Al9NbTaMo (space group No. 42)
functional: r²SCAN+SOC
density of states within about 0.4 eV of the Fermi level: 0.298 states/eV per atom

Be3Fe (space group No. 123), -1.6% [110] uniaxial strain
functional: DFT-HSE06
remark: not the ground state; doubtful: it relaxed to a cell whose proportions differ from the given one's by over 8%
density of states within about 0.4 eV of the Fermi level: 0.241 states/eV per atom
highest zone-centre vibration of the computed cell: 598.1 cm⁻¹
largest spin moment on one atom: 2.346 μB
energy relative to the unstrained cell: 1.560 meV/atom
uniaxial stress, positive in tension: -3.670 GPa

V2Ru3In (space group P4/mmm)
functional: DFT-r2SCAN
density of states within about 0.4 eV of the Fermi level: 0.948 states/eV per atom

Zn4Au4Y2CaSr (space group No. 12), -2.4% (001) biaxial strain
functional: HISS
remark: doubtful: the average over energy may be far from the value at the Fermi level itself, and can even change the other way
density of states within about 0.4 eV of the Fermi level: 0.494 states/eV per atom

LuY3O (space group No. 221)
functional: DFT-PBEsol
density of states within about 0.4 eV of the Fermi level: 1.045 states/eV per atom
highest zone-centre vibration of the computed cell: 301.1 cm⁻¹

Nb4Si3GeS4 (space group No. 121)
functional: SCAN
density of states within about 0.4 eV of the Fermi level: 0.432 states/eV per atom

Cd4S2TeSe (space group I-4m2)
functional: DFT (LDA)
density of states within about 0.4 eV of the Fermi level: 0.295 states/eV per atom

InAgZr4 (space group No. 10)
functional: DFT (LDA)
density of states within about 0.4 eV of the Fermi level: 0.945 states/eV per atom

Rh5Pb (space group P2/m)
functional: r²SCAN+rVV10
density of states within about 0.4 eV of the Fermi level: 1.211 states/eV per atom

Cu3Pt (space group Pm-3m)
functional: DFT-HSE06
density of states within about 0.4 eV of the Fermi level: 0.249 states/eV per atom
highest zone-centre vibration of the computed cell: 236.3 cm⁻¹

Au8SeF6 (space group No. 148)
functional: DFT-PBEsol
density of states within about 0.4 eV of the Fermi level: 0.324 states/eV per atom
elastic constant C11: 67.26 GPa
elastic constant C12: 64.54 GPa
elastic constant C13: 83.75 GPa
elastic constant C33: 133.4 GPa
elastic constant C44: 11.09 GPa

PtTi4S5Se5 (space group No. 156)
functional: DFT-HSE06
density of states within about 0.4 eV of the Fermi level: 0.154 states/eV per atom